Computed values

According to DFT-r2SCAN, ScAlN2 [P4/nmm, #129] has a cell volume per atom of 10.0 Å3/atom. According to DFT-HSE06, Ga3BP3Sb [P3m1, #156] has a density of states N(E) averaged over approximately EF ± 0.2 eV of 0.110 states/eV per atom, a Voigt–Reuss–Hill shear modulus of 35.49 GPa, a VRH-averaged elastic modulus E of 93.02 GPa, an elastic stiffness constant C11 of 119.4 GPa, an elastic stiffness constant C12 of 65.12 GPa and an elastic stiffness constant C13 of 40.87 GPa. At the PET-OMat-S (machine-learned potential) level, Zr2InN [P63/mmc] (+1.5% biaxial strain in the (0001) plane) shows a strain-induced change in total energy of 5.710 meV per atom and a mean biaxial stress (tension positive) of 3.260 GPa. At the DFT-PBEsol level, GeSiO4 [Cmmm, #65] (under 6 GPa) shows a cell volume per atom of 8.5 Å3/atom. At the CHGNet 0.3.0 (machine-learned potential) level, MnAlF5 [Immm, #71] (remark: without LO-TO splitting) shows a highest-frequency Γ mode without LO–TO splitting of 564 cm-1. At the r2SCAN+D3(BJ) level, SrSb2O4 [C2/m, #12] shows a formation energy of -2.04 eV per atom. At the DFT-PBEsol level, In3SbP2As2 [Amm2] shows a formation energy of 0.01 eV per atom. According to DFT-PBEsol, NaSr2InI2Br4 [P1, #1] has a cell volume per atom of 38.0 Å3/atom. According to DFT-r2SCAN, moganite (silicon(IV) oxide) (biaxially strained by +1% in the (010) plane) has a minimum optical phonon frequency ω_min at the Γ point (imaginary modes negative) of 58.90 cm-1, a mean electronic dielectric constant ε∞ of 2.350 and a zero-frequency electronic refractive index (directional average) of 1.533. In the lab, unstrained SiO2 (amorphous) shows an electronic permittivity of 2.15 (high-frequency dielectric constant). In the lab, unstrained SiO2 (tridymite) shows a refractive index of 1.47 (average). According to AK13, InGa2Sb2P [Cmc2_1, #36] has a harmonic average of the effective mass of holes over crystal directions of 0.128 mₑ. According to HSE12+SOC, Na3TeF [Pm-3m] (-0.8% biaxial strain in the (001) plane) has a calculated energy band gap of 3.46 eV. According to optB86b-vdW+U, anti-Ruddlesden-Popper Sr4Sb2O [I4/mmm] has an electron band mass of 0.20 mₑ.